Compound  Space group  System  Method  E_strain [meV/atom]  σ (uniaxial, tension positive) [GPa]
PtTiSiGe  #31  under uniaxial strain of +1% in the [100] direction  PBE  0.511  1.131